DFT results

r²SCAN+rVV10 predicts that CH4 adsorbed on graphite(0001) (coverage 0.77 per nm², intact) has a nearest nonbonded approach of adsorbate C to surface C of 3.33 Å and a maximum change in C–H bond length upon adsorption of 0.002 Å.